Calculated properties

According to rev-vdW-DF2, the reaction MoCp2* + H* → Mo(Cp)* + CpH* on Mo(321) (remark: the saddle is only one stage's, and another may be higher; the barrier may be far too high, as the path may not begin at the reactant's lowest pose; DFT didn't follow the whole path; the saddle is mainly another motion than the bond's breaking) has a molybdenum-carbon distance in the activated complex (bond being broken) of 2.65 angstrom, a length of the forming C-H bond in the transition state of 1.10 angstrom, a ν_imag of the transition state (magnitude, slab frozen) of 29 cm⁻¹, a net atomic Bader charges summed over the adsorbate in the transition state of -1.86 e and a zero-point energy contribution to the forward activation barrier of 0.03 eV.